Simulation summary

At the LAK level, NbMoSn4 (I4/mcm) shows a formation energy per atom of 0.2 eV/atom.